Crystal, System, Functional, Final-state length of the newly formed Ga–F bond [Å]
"NH2/H-terminated GaN(10-10) (one NH2 per surface Ga, one H per surface N)", "etch step *Ga + *NH2 + HF(g) → *Ga-F + NH3(g) (HF turning NH2 into NH3), supercell cross-section 0.99 nm²", r²SCAN+rVV10, 1.82